{"compound": "Ga2Al3PSb3As", "space_group": "C2", "method": "HSE", "D_calc [g/cm3]": 4.430, "⟨dNN⟩ [Å]": 2.513, "unit cell dimension a [Å]": 5.920, "unit-cell parameter b [Å]": 29.60, "c lattice constant [Å]": 5.917, "cell angle beta (conventional cell) [°]": 90.03}
{"compound": "zinc-blende ZnS", "method": "TASK", "calculated widest gap in the density of states around EF [eV]": 3.825, "calculated E_gap (HOMO-LUMO) [eV]": 3.825, "lab value": "band gap = 3.67 eV (cubic, 298 K)"}
{"compound": "PdNi2B", "space_group": "Cmcm", "system": "(010) surface, 8.3 Å film", "method": "HSE", "electronic density of states near the Fermi level (within about 0.2 eV) [states/eV per atom]": 0.436}
{"compound": "tristrontium diarsenide(100) surface", "space_group": "Immm", "system": "t_film = 9.1 Å", "method": "GGA-PBEsol", "surface energy σ [J m-2]": 0.73}
{"compound": "Cr16V3Ti5", "space_group": "P-43m", "method": "MACE-MPA-0 (machine-learned potential)", "bulk modulus B [GPa]": 185}
{"compound": "Pd4MgSr2Si3", "space_group": "P-4m2", "system": "Si_Pd^{×} (site 1 of 3), 40-atom supercell, referenced to the pure elements", "method": "r2SCAN+SOC", "remark": "doubtful: it includes the strain energy of another functional's geometry", "defect formation enthalpy ΔHf [eV]": 0.92}
{"compound": "Ga2MgCa5", "space_group": "Fmmm", "system": "Sr_Ca (14-fold site), substitution level 1/20", "method": "GGA-PBEsol", "substitution energy [eV]": 0.22}
{"compound": "CrNb4ZrC6", "space_group": "P2/m", "system": "C_i^{×}, 24-atom supercell, referenced to the pure elements", "method": "GGA-PBEsol", "remark": "not the ground state", "defect formation enthalpy ΔHf [eV]": 2.02}
{"compound": "Ga5In3As8", "space_group": "R3m", "method": "SG4", "calculated E_gap (HOMO-LUMO) [eV]": 0.000}
{"compound": "Ge2ZnO2Br2", "space_group": "P-1", "method": "rev-vdW-DF2", "calculated VBM–CBM gap [eV]": 2.26}
{"compound": "Al10PbGa14N25", "space_group": "P1", "method": "r²SCAN", "largest local spin magnetic moment μ_spin [μB]": 0.192}
{"compound": "NiRu3Y4", "space_group": "I4/mmm", "method": "PET-OMat-S (machine-learned potential)", "V/N [Å³/atom]": 19.6}